a regular Zn-O bond near the interface of amorphous Al2O3 on amorphous InGaZn4O7, 0.2 Å into the amorphous Al2O3 from interface 1, total charge 0, reaction: Zn-O + H2 → Zn-H + H-O
functional: HISS
remark: one path at one site in one model; not checked against measurements
energy of the reaction-path starting point relative to the neutral site and H2 at infinite separation: 0.67 eV
ETS − E(site⁰) − E(H2, gas): 2.43 eV
energy of the final state with respect to the neutral site plus free H2: 2.01 eV

the aqueous conversion of [Ni(NH3)5(H2O)]²⁺ (octahedral, triplet) to [Ni(NH3)5]²⁺ (square pyramidal, triplet), balanced by liquid water
functional: r2SCAN-D4/SMD//B3LYP-D4 with no outer waters
remark: not checked against measurements
ΔG° at 25 °C: 16.5 kJ mol⁻¹

gas-phase reaction InBr3(SMe2) → InBr3 + Me2S
functional: CCSD(T)//PBE0-D3(BJ)
reaction enthalpy for bond cleavage at 298 K: 104.6 kJ mol⁻¹

amorphous Ta2O5 surface with an OH density of 4.7 nm⁻², tetrakis(dimethylamido)hafnium adsorbed on a full inhibitor layer of butanethiol (bound by BuSH + OH* → C4H9S* + H2O; 3.1 per nm²), less one molecule per cell,, 1.27 nm² supercell
functional: HSE06-D3(BJ)//r2SCAN+rVV10
remark: not checked against measurements; one patch of a glass that a learned potential made; the slab has a lower form
non-dissociative adsorption energy (negative if bound): -1.65 eV